{"formula": "Ag3HfF7", "sg": "Cm, monoclinic", "case": "under uniaxial strain of +1.2% in the [100] direction", "xc": "DFT-PBEsol", "remark": "doubtful", "hole mass (harmonic mean over directions) [m_e]": 6.034}
{"formula": "Mo6NiGa", "sg": "Pm-3, cubic", "xc": "SevenNet-0 (machine-learned potential)", "shear modulus (Hill average) [GPa]": 93.41, "Young's modulus (Hill average) [GPa]": 249.4, "elastic constant C11 [GPa]": 455.2, "elastic constant C12 [GPa]": 150.6, "elastic constant C44 [GPa]": 66.60, "Poisson's ratio (Hill average)": 0.335}
{"formula": "PtGe6S2Se5", "sg": "C2/m, monoclinic", "case": "at p = 2 GPa", "xc": "AM05", "computed band gap [eV]": 0.00}
{"formula": "Ti6NbWFe4", "sg": "I4/mmm", "xc": "DFT (LDA)", "density of states within about 0.4 eV of the Fermi level [states/eV per atom]": 0.776}